DFT results

## A15 Zr3Au (Pm-3n)
PET-MAD (a learned potential that was trained on r²SCAN), at its own relaxed structure and not DFT's results
formation energy from the elements: -0.4 eV atom⁻¹

## skutterudite PrRu4P12
PBEsol, Reuss's bound at 300 K, on the crystal relaxed again in that results
incompressibility: 174 GPa
measured: bulk modulus = 207 GPa (filled skutterudite)